{"compound": "ordered Sc₀.₇₅In₀.₂₅N", "space_group": "#221", "method": "PBEsol", "remark": "doubtful: it includes the strain energy of another functional's geometry", "ΔE_mix vs. Fm3̄m InN and Fm3̄m ScN [meV/atom]": 56.62}